Simulation summary

transition-state theory on r2SCAN+rVV10 gives bis(tert-butylimido)bis(dimethylamido)molybdenum adsorbed on a full inhibitor layer of ethanol (bound by EtOH → C2H5O* + ½ H2; 5.9 per nm²) on clean (110) surface of molybdenum (at a gas pressure of 10 Pa, in a 1.54 nm² simulation cell) (remark: not checked against measurements; with estimated vibrations) a log10 of the equilibrium fractional coverage by the intact molecule, ignoring reactions (250 °C) of -9.3.
HSE06 on r2SCAN geometries gives an In atom (bonded to 6 O at 2.06 to 2.42 Å) in amorphous phase of In-Ga-Zn-O with 3:1:2 cation stoichiometry (melt-quench model no. 1, without defects) (remark: such values missed their lab check, which had only other elements; a learned potential made the glass) a quadrupole coupling C_Q of ¹¹⁵In of -240 MHz.
HSE06 hybrid DFT gives vanadium on Mo's site in free-standing monolayer 2H-MoSe2 a most stable charge with Fermi level in mid gap of -1 e, a highest stable charge of 0.00 e and a lowest stable charge of -1 e.
r2SCAN + one-dimensional multiphonon theory with HSE06 coupling predicts that tellurium on the oxygen site in baddeleyite (O2Zr) (4-fold Zr-coordinated O site, mean distance 2.21 Å, total magnetic moment 0 μB for q = +4 and 1 μB for q = +3) (remark: it has rearranged away from the named sites; one charge is never the lowest (negative U); from an extrapolated curve; other routes probably dominate; such values missed their lab check badly, and real capture can be far faster) has a direct multiphonon capture cross-section at 300 K (electron capture at charge +4) of 9.3e-15 cm².
ωB97M-V with measured sublimation enthalpies and rev-vdW-DF2's formation energy of the solid gives the reaction Ni(iPr-dad)2(g) + SiH3N(CH3)2(g) → NiSi(s) + CH3NCH2(g) + 10/3 CH3CCH(g) + 2 CH3CN(g) + 2 HCN(g) + 22/3 H2(g) (iPr-dad: 1,4-diisopropyl-1,4-diazabutadiene) (remark: this method missed its lab check) a reaction enthalpy at 298 K of 11.14 eV.
DFT (PBEsol) gives zb-Al0.75Sc0.25N:Ga with Ga on 33.3% of cation sites (relaxed lattice parameters and positions (zero stress), one Al20Ga16Sc12N48 SQS, no configurational averaging) a lattice constant a of 4.534 Å.
DFT (PBEsol) predicts that Ru2P (space group Pnma) (r2SCAN structure, axes b < a < c) has a product ρλ of resistivity and mean free path (constant mean free path, along a) of 16.6 ×10⁻¹⁶ Ω m², a product ρλ of resistivity and mean free path (constant mean free path, along b) of 19.9 ×10⁻¹⁶ Ω m², a product ρλ of resistivity and mean free path (constant mean free path, along c) of 21.8 ×10⁻¹⁶ Ω m² and a product ρλ of resistivity and mean free path (constant mean free path, from the conductivity's mean over directions) of 19.2 ×10⁻¹⁶ Ω m².
HSE06 on r2SCAN geometries predicts that a Ga atom (bonded to 5 O; 3.48 Å from the defect) at interstitial H (charge -1; as a hydroxyl; nearest metals Ga at 2.5 Å, Zn at 2.6 Å, Zn at 2.7 Å, In at 2.7 Å and Zn at 2.8 Å) in amorphous InGaZnO4 cooled from the melt at 270 K/ps (remark: such values missed their lab check; a learned potential made the glass; it may ionize in a larger cell; metals trap two of the electrons, and in HSE06 such forms are almost never as stable as charge +1; includes a lasting rearrangement of the glass; the sign means little, as η is near 1) has a quadrupole coupling C_Q of ⁷¹Ga of -12.7 MHz.